DFT results

SrAu$_{2}$Ga$_{2}$ in #129, after r2SCAN structural relaxation by HSE06 + Boltzmann transport with a constant relaxation time (remark: the same calculation in r2SCAN missed its lab check on Hall coefficients for a constant mean free path; the mean Hall coefficient's sign depends on the scattering that is assumed; so anisotropic that a polycrystal's value can lie far from the mean) -> ordinary Hall effect (OHE) coefficient in a weak a-axis magnetic field at 295 K (negative for electrons) 0.120 ×10⁻¹⁰ m³/C, initial slope dρ_H/dB of the ordinary Hall resistivity at 295 K for B ∥ c (negative if electron-like) -0.794 ×10⁻¹⁰ m³/C, directional mean of the ordinary Hall coefficient for ω$_{cτ}$ ≪ 1 at 295 K (R$_{H}$ < 0 for electrons) -0.184 ×10⁻¹⁰ m³/C
LiPd$_{2}$Tl in #139, after r2SCAN structural relaxation by r2SCAN + Boltzmann transport with a constant relaxation time (remark: this method missed its lab check on Hall coefficients for a constant mean free path; the mean Hall coefficient's sign depends on the scattering that is assumed; so anisotropic that a polycrystal's value can lie far from the mean) -> ordinary Hall effect (OHE) coefficient in a weak a-axis magnetic field at 295 K (negative for electrons) -0.882 ×10⁻¹⁰ m³/C, initial slope dρ_H/dB of the ordinary Hall resistivity at 295 K for B ∥ c (negative if electron-like) 0.782 ×10⁻¹⁰ m³/C, directional mean of the ordinary Hall coefficient for ω$_{cτ}$ ≪ 1 at 295 K (R$_{H}$ < 0 for electrons) -0.327 ×10⁻¹⁰ m³/C
NbPt$_{3}$ in #59, after r2SCAN structural relaxation, unit cell with a < c < b by PBEsol + Boltzmann transport with a constant relaxation time (remark: the same calculation in r2SCAN missed its lab check on Hall coefficients for a constant mean free path; so anisotropic that a polycrystal's value can lie far from the mean) -> ordinary Hall effect (OHE) coefficient in a weak a-axis magnetic field at 295 K (negative for electrons) 7.20 ×10⁻¹⁰ m³/C, 295 K ordinary Hall coeff. (low field, B along b, − for electrons, + for holes) 6.27 ×10⁻¹⁰ m³/C, initial slope dρ_H/dB of the ordinary Hall resistivity at 295 K for B ∥ c (negative if electron-like) 3.69 ×10⁻¹⁰ m³/C, directional mean of the ordinary Hall coefficient for ω$_{cτ}$ ≪ 1 at 295 K (R$_{H}$ < 0 for electrons) 5.72 ×10⁻¹⁰ m³/C
ZrPdSi in #62, r2SCAN cell and atomic positions, with c > a > b by r2SCAN with spin–orbit coupling + Boltzmann transport with a constant mean free path (remark: the same calculation in r2SCAN missed its lab check; its Fermi surface is small, so slight doping could change this greatly) -> ordinary Hall effect (OHE) coefficient in a weak a-axis magnetic field at 295 K (negative for electrons) -197 ×10⁻¹⁰ m³/C, 295 K ordinary Hall coeff. (low field, B along b, − for electrons, + for holes) 87.9 ×10⁻¹⁰ m³/C, initial slope dρ_H/dB of the ordinary Hall resistivity at 295 K for B ∥ c (negative if electron-like) 60.8 ×10⁻¹⁰ m³/C, directional mean of the ordinary Hall coefficient for ω$_{cτ}$ ≪ 1 at 295 K (R$_{H}$ < 0 for electrons) -15.9 ×10⁻¹⁰ m³/C
CaRh$_{3}$B$_{2}$ in #191, after r2SCAN structural relaxation by r2SCAN + Boltzmann transport with a constant relaxation time (remark: this method missed its lab check on Hall coefficients for a constant mean free path; a component's sign depends on the scattering that is assumed) -> ordinary Hall effect (OHE) coefficient in a weak a-axis magnetic field at 295 K (negative for electrons) 3.53 ×10⁻¹⁰ m³/C, initial slope dρ_H/dB of the ordinary Hall resistivity at 295 K for B ∥ c (negative if electron-like) 3.79 ×10⁻¹⁰ m³/C, directional mean of the ordinary Hall coefficient for ω$_{cτ}$ ≪ 1 at 295 K (R$_{H}$ < 0 for electrons) 3.62 ×10⁻¹⁰ m³/C
Zr$_{5}$Al$_{3}$C in #193, after r2SCAN structural relaxation by HSE06 + Boltzmann transport with a constant mean free path (remark: the same calculation in r2SCAN missed its lab check; so anisotropic that a polycrystal's value can lie far from the mean) -> ordinary Hall effect (OHE) coefficient in a weak a-axis magnetic field at 295 K (negative for electrons) -6.33 ×10⁻¹⁰ m³/C, initial slope dρ_H/dB of the ordinary Hall resistivity at 295 K for B ∥ c (negative if electron-like) 15.2 ×10⁻¹⁰ m³/C, directional mean of the ordinary Hall coefficient for ω$_{cτ}$ ≪ 1 at 295 K (R$_{H}$ < 0 for electrons) 0.860 ×10⁻¹⁰ m³/C
RhHg$_{2}$ in #123, after r2SCAN structural relaxation by LAK + Boltzmann transport with a constant relaxation time (remark: the same calculation in r2SCAN missed its lab check on Hall coefficients for a constant mean free path; a component's sign depends on the scattering that is assumed) -> ordinary Hall effect (OHE) coefficient in a weak a-axis magnetic field at 295 K (negative for electrons) -2.18 ×10⁻¹⁰ m³/C, initial slope dρ_H/dB of the ordinary Hall resistivity at 295 K for B ∥ c (negative if electron-like) -0.285 ×10⁻¹⁰ m³/C, directional mean of the ordinary Hall coefficient for ω$_{cτ}$ ≪ 1 at 295 K (R$_{H}$ < 0 for electrons) -1.55 ×10⁻¹⁰ m³/C
Li$_{9}$Al$_{4}$ in #12, r2SCAN-relaxed structure, b < c < a by HSE06 + Boltzmann transport with a constant mean free path (remark: the same calculation in r2SCAN missed its lab check; a component's sign depends on the scattering that is assumed) -> directional mean of the ordinary Hall coefficient for ω$_{cτ}$ ≪ 1 at 295 K (R$_{H}$ < 0 for electrons) -0.737 ×10⁻¹⁰ m³/C
BaPtCd$_{2}$ in #63, after r2SCAN structural relaxation, unit cell with a < c < b by r2SCAN with spin–orbit coupling + Boltzmann transport with a constant relaxation time (remark: the same calculation in r2SCAN missed its lab check on Hall coefficients for a constant mean free path; a component's sign depends on the scattering that is assumed; so anisotropic that a polycrystal's value can lie far from the mean) -> ordinary Hall effect (OHE) coefficient in a weak a-axis magnetic field at 295 K (negative for electrons) 3.62 ×10⁻¹⁰ m³/C, 295 K ordinary Hall coeff. (low field, B along b, − for electrons, + for holes) 4.05 ×10⁻¹⁰ m³/C, initial slope dρ_H/dB of the ordinary Hall resistivity at 295 K for B ∥ c (negative if electron-like) -0.071 ×10⁻¹⁰ m³/C, directional mean of the ordinary Hall coefficient for ω$_{cτ}$ ≪ 1 at 295 K (R$_{H}$ < 0 for electrons) 2.53 ×10⁻¹⁰ m³/C
Sc2Pt in Pnma, r2SCAN structure, axes b < a < c by PBEsol + Boltzmann transport with a constant mean free path (remark: the same calculation in r2SCAN missed its lab check; so anisotropic that a polycrystal's value can lie far from the mean) -> ordinary Hall effect (OHE) coefficient in a weak a-axis magnetic field at 295 K (negative for electrons) -2.05 ×10⁻¹⁰ m³/C, 295 K ordinary Hall coeff. (low field, B along b, − for electrons, + for holes) 1.44 ×10⁻¹⁰ m³/C, initial slope dρ_H/dB of the ordinary Hall resistivity at 295 K for B ∥ c (negative if electron-like) 2.66 ×10⁻¹⁰ m³/C, directional mean of the ordinary Hall coefficient for ω$_{cτ}$ ≪ 1 at 295 K (R$_{H}$ < 0 for electrons) 0.681 ×10⁻¹⁰ m³/C
Pd$_{2}$Zn in #62, r2SCAN cell and atomic positions, with c > a > b by LAK + Boltzmann transport with a constant mean free path (remark: the same calculation in r2SCAN missed its lab check) -> ordinary Hall effect (OHE) coefficient in a weak a-axis magnetic field at 295 K (negative for electrons) -5.54 ×10⁻¹⁰ m³/C, 295 K ordinary Hall coeff. (low field, B along b, − for electrons, + for holes) -1.87 ×10⁻¹⁰ m³/C, initial slope dρ_H/dB of the ordinary Hall resistivity at 295 K for B ∥ c (negative if electron-like) 0.874 ×10⁻¹⁰ m³/C, directional mean of the ordinary Hall coefficient for ω$_{cτ}$ ≪ 1 at 295 K (R$_{H}$ < 0 for electrons) -2.18 ×10⁻¹⁰ m³/C
Cu3Au-type HfIr$_{3}$, after r2SCAN structural relaxation by PBEsol + Boltzmann transport with a constant mean free path (remark: the same calculation in r2SCAN missed its lab check) -> ordinary low-field Hall coefficient R$_{H}$ at 295 K (negative for electrons) 1.68 ×10⁻¹⁰ m³/C
YRh3C in Pm-3m, r2SCAN structure by r2SCAN with spin–orbit coupling + Boltzmann transport with a constant relaxation time (remark: the same calculation in r2SCAN missed its lab check on Hall coefficients for a constant mean free path; the mean Hall coefficient's sign depends on the scattering that is assumed) -> ordinary low-field Hall coefficient R$_{H}$ at 295 K (negative for electrons) 43.3 ×10⁻¹⁰ m³/C
Ca$_{4}$Pd$_{4}$Si$_{3}$ in #15, r2SCAN-relaxed structure, b < c < a by HSE06 + Boltzmann transport with a constant relaxation time (remark: the same calculation in r2SCAN missed its lab check on Hall coefficients for a constant mean free path) -> directional mean of the ordinary Hall coefficient for ω$_{cτ}$ ≪ 1 at 295 K (R$_{H}$ < 0 for electrons) 4.14 ×10⁻¹⁰ m³/C
YHg in Pm-3m by RPBE + Boltzmann transport with electron-phonon scattering (remark: the same calculation in r2SCAN missed its lab check on Hall coefficients for a constant mean free path; the functionals disagree on the Hall coefficient's sign) -> ordinary low-field Hall coefficient R$_{H}$ at 295 K (negative for electrons) 0.403 ×10⁻¹⁰ m³/C, phonon-limited μ$_{H}$(295 K) 1.2 cm2/V·s
L12 Pt$_{3}$Ga in #221, after r2SCAN structural relaxation by r2SCAN + Boltzmann transport with a constant mean free path (remark: this method missed its lab check; the lattice has imaginary phonons at 295 K in one or more functionals) -> ordinary low-field Hall coefficient R$_{H}$ at 295 K (negative for electrons) 2.24 ×10⁻¹⁰ m³/C
LaCuSi in P63/mmc, r2SCAN structure by HSE06 + Boltzmann transport with a constant relaxation time (remark: the same calculation in r2SCAN missed its lab check on Hall coefficients for a constant mean free path; the mean Hall coefficient's sign depends on the scattering that is assumed; so anisotropic that a polycrystal's value can lie far from the mean) -> ordinary Hall effect (OHE) coefficient in a weak a-axis magnetic field at 295 K (negative for electrons) 12.6 ×10⁻¹⁰ m³/C, initial slope dρ_H/dB of the ordinary Hall resistivity at 295 K for B ∥ c (negative if electron-like) 21.1 ×10⁻¹⁰ m³/C, directional mean of the ordinary Hall coefficient for ω$_{cτ}$ ≪ 1 at 295 K (R$_{H}$ < 0 for electrons) 15.4 ×10⁻¹⁰ m³/C
NaCl-type argentous fluoride, after r2SCAN structural relaxation by r2SCAN with spin–orbit coupling + Boltzmann transport with a constant relaxation time (remark: the same calculation in r2SCAN missed its lab check on Hall coefficients for a constant mean free path; its Fermi surface is small, so slight doping could change this greatly; it has a gap, or nearly one, in some functional, so may be no metal; the lattice has imaginary phonons at 295 K in one or more functionals) -> ordinary low-field Hall coefficient R$_{H}$ at 295 K (negative for electrons) -531 ×10⁻¹⁰ m³/C
Ni5Ge3 in C2/c, r2SCAN structure, axes c < b < a by r2SCAN + Boltzmann transport with a constant relaxation time (remark: this method missed its lab check on Hall coefficients for a constant mean free path) -> directional mean of the ordinary Hall coefficient for ω$_{cτ}$ ≪ 1 at 295 K (R$_{H}$ < 0 for electrons) 0.616 ×10⁻¹⁰ m³/C
AuSb2 in Pa-3, r2SCAN structure by r2SCAN + Boltzmann transport with a constant mean free path (remark: this method missed its lab check; the bands' parts of the mean Hall coefficient nearly cancel, so unequal scattering could change even its sign) -> ordinary low-field Hall coefficient R$_{H}$ at 295 K (negative for electrons) -1.06 ×10⁻¹⁰ m³/C
YPt2 in Fd-3m, r2SCAN structure by HSE06 + Boltzmann transport with a constant relaxation time (remark: the same calculation in r2SCAN missed its lab check on Hall coefficients for a constant mean free path) -> ordinary low-field Hall coefficient R$_{H}$ at 295 K (negative for electrons) 7.27 ×10⁻¹⁰ m³/C
Cr3Si-type Nb$_{3}$Pt, after r2SCAN structural relaxation by HSE06 + Boltzmann transport with a constant relaxation time (remark: the same calculation in r2SCAN missed its lab check on Hall coefficients for a constant mean free path; the lattice has imaginary phonons at 295 K in one or more functionals; the mean Hall coefficient's sign depends on the scattering that is assumed) -> ordinary low-field Hall coefficient R$_{H}$ at 295 K (negative for electrons) 3.88 ×10⁻¹⁰ m³/C
LaNi$_{4}$B in #191, after r2SCAN structural relaxation by r2SCAN with spin–orbit coupling + Boltzmann transport with a constant mean free path (remark: the same calculation in r2SCAN missed its lab check; so anisotropic that a polycrystal's value can lie far from the mean) -> ordinary Hall effect (OHE) coefficient in a weak a-axis magnetic field at 295 K (negative for electrons) 1.71 ×10⁻¹⁰ m³/C, initial slope dρ_H/dB of the ordinary Hall resistivity at 295 K for B ∥ c (negative if electron-like) 5.03 ×10⁻¹⁰ m³/C, directional mean of the ordinary Hall coefficient for ω$_{cτ}$ ≪ 1 at 295 K (R$_{H}$ < 0 for electrons) 2.82 ×10⁻¹⁰ m³/C
Ni3Sn in Pmmn, r2SCAN structure, axes a < c < b by HSE06 + Boltzmann transport with a constant mean free path (remark: the same calculation in r2SCAN missed its lab check; the mean Hall coefficient's sign depends on the scattering that is assumed) -> ordinary Hall effect (OHE) coefficient in a weak a-axis magnetic field at 295 K (negative for electrons) 0.015 ×10⁻¹⁰ m³/C, 295 K ordinary Hall coeff. (low field, B along b, − for electrons, + for holes) -1.49 ×10⁻¹⁰ m³/C, initial slope dρ_H/dB of the ordinary Hall resistivity at 295 K for B ∥ c (negative if electron-like) 0.434 ×10⁻¹⁰ m³/C, directional mean of the ordinary Hall coefficient for ω$_{cτ}$ ≪ 1 at 295 K (R$_{H}$ < 0 for electrons) -0.346 ×10⁻¹⁰ m³/C
bcc elemental thallium, after r2SCAN structural relaxation by r2SCAN + Boltzmann transport with a constant mean free path (remark: this method missed its lab check; the lattice has imaginary phonons at 295 K in one or more functionals; the bands' parts of the mean Hall coefficient nearly cancel, so unequal scattering could change even its sign) -> ordinary low-field Hall coefficient R$_{H}$ at 295 K (negative for electrons) -0.369 ×10⁻¹⁰ m³/C
Mo$_{2}$CoB$_{2}$ in #71, r²SCAN geometry, a < b < c setting by PBEsol + Boltzmann transport with a constant mean free path (remark: the same calculation in r2SCAN missed its lab check) -> ordinary Hall effect (OHE) coefficient in a weak a-axis magnetic field at 295 K (negative for electrons) 0.143 ×10⁻¹⁰ m³/C, 295 K ordinary Hall coeff. (low field, B along b, − for electrons, + for holes) -0.679 ×10⁻¹⁰ m³/C, initial slope dρ_H/dB of the ordinary Hall resistivity at 295 K for B ∥ c (negative if electron-like) 1.79 ×10⁻¹⁰ m³/C, directional mean of the ordinary Hall coefficient for ω$_{cτ}$ ≪ 1 at 295 K (R$_{H}$ < 0 for electrons) 0.417 ×10⁻¹⁰ m³/C
Zr2Ir in I4/mcm, r2SCAN structure by PBEsol + Boltzmann transport with a constant relaxation time (remark: the same calculation in r2SCAN missed its lab check on Hall coefficients for a constant mean free path; the lattice has imaginary phonons at 295 K in one or more functionals; the mean Hall coefficient's sign depends on the scattering that is assumed) -> ordinary Hall effect (OHE) coefficient in a weak a-axis magnetic field at 295 K (negative for electrons) 3.08 ×10⁻¹⁰ m³/C, initial slope dρ_H/dB of the ordinary Hall resistivity at 295 K for B ∥ c (negative if electron-like) -4.51 ×10⁻¹⁰ m³/C, directional mean of the ordinary Hall coefficient for ω$_{cτ}$ ≪ 1 at 295 K (R$_{H}$ < 0 for electrons) 0.554 ×10⁻¹⁰ m³/C
FeB-type YPt, r2SCAN-relaxed structure, b < c < a by PBEsol + Boltzmann transport with a constant relaxation time (remark: the same calculation in r2SCAN missed its lab check on Hall coefficients for a constant mean free path; a component's sign depends on the scattering that is assumed) -> ordinary Hall effect (OHE) coefficient in a weak a-axis magnetic field at 295 K (negative for electrons) 1.54 ×10⁻¹⁰ m³/C, 295 K ordinary Hall coeff. (low field, B along b, − for electrons, + for holes) -0.053 ×10⁻¹⁰ m³/C, initial slope dρ_H/dB of the ordinary Hall resistivity at 295 K for B ∥ c (negative if electron-like) 1.57 ×10⁻¹⁰ m³/C, directional mean of the ordinary Hall coefficient for ω$_{cτ}$ ≪ 1 at 295 K (R$_{H}$ < 0 for electrons) 1.02 ×10⁻¹⁰ m³/C
CrB-type HfPt, a < c < b by RPBE + Boltzmann transport with electron-phonon scattering (remark: the same calculation in r2SCAN missed its lab check on Hall coefficients for a constant mean free path; the lattice has imaginary phonons at 295 K in one or more functionals) -> ordinary Hall effect (OHE) coefficient in a weak a-axis magnetic field at 295 K (negative for electrons) -4.44 ×10⁻¹⁰ m³/C, 295 K ordinary Hall coeff. (low field, B along b, − for electrons, + for holes) -4.03 ×10⁻¹⁰ m³/C, initial slope dρ_H/dB of the ordinary Hall resistivity at 295 K for B ∥ c (negative if electron-like) -3.23 ×10⁻¹⁰ m³/C, directional mean of the ordinary Hall coefficient for ω$_{cτ}$ ≪ 1 at 295 K (R$_{H}$ < 0 for electrons) -3.90 ×10⁻¹⁰ m³/C, phonon-limited μ$_{H}$ at 295 K (from directional averages) 18 cm2/V·s
Ni$_{2}$Ga in #194, after r2SCAN structural relaxation by HSE06 + Boltzmann transport with a constant relaxation time (remark: the same calculation in r2SCAN missed its lab check on Hall coefficients for a constant mean free path; the lattice has imaginary phonons at 295 K in one or more functionals; a component's sign depends on the scattering that is assumed; so anisotropic that a polycrystal's value can lie far from the mean) -> ordinary Hall effect (OHE) coefficient in a weak a-axis magnetic field at 295 K (negative for electrons) -0.227 ×10⁻¹⁰ m³/C, initial slope dρ_H/dB of the ordinary Hall resistivity at 295 K for B ∥ c (negative if electron-like) 1.92 ×10⁻¹⁰ m³/C, directional mean of the ordinary Hall coefficient for ω$_{cτ}$ ≪ 1 at 295 K (R$_{H}$ < 0 for electrons) 0.489 ×10⁻¹⁰ m³/C
BaCuSn$_{2}$ in #63, r²SCAN geometry, c < a < b setting by HSE06 + Boltzmann transport with a constant mean free path (remark: the same calculation in r2SCAN missed its lab check; so anisotropic that a polycrystal's value can lie far from the mean) -> ordinary Hall effect (OHE) coefficient in a weak a-axis magnetic field at 295 K (negative for electrons) 5.31 ×10⁻¹⁰ m³/C, 295 K ordinary Hall coeff. (low field, B along b, − for electrons, + for holes) -0.061 ×10⁻¹⁰ m³/C, initial slope dρ_H/dB of the ordinary Hall resistivity at 295 K for B ∥ c (negative if electron-like) -1.39 ×10⁻¹⁰ m³/C, directional mean of the ordinary Hall coefficient for ω$_{cτ}$ ≪ 1 at 295 K (R$_{H}$ < 0 for electrons) 1.28 ×10⁻¹⁰ m³/C
Zr$_{6}$PtSb$_{2}$ in #189, after r2SCAN structural relaxation by HSE06 + Boltzmann transport with a constant mean free path (remark: the same calculation in r2SCAN missed its lab check; so anisotropic that a polycrystal's value can lie far from the mean) -> ordinary Hall effect (OHE) coefficient in a weak a-axis magnetic field at 295 K (negative for electrons) -0.607 ×10⁻¹⁰ m³/C, initial slope dρ_H/dB of the ordinary Hall resistivity at 295 K for B ∥ c (negative if electron-like) 46.3 ×10⁻¹⁰ m³/C, directional mean of the ordinary Hall coefficient for ω$_{cτ}$ ≪ 1 at 295 K (R$_{H}$ < 0 for electrons) 15.0 ×10⁻¹⁰ m³/C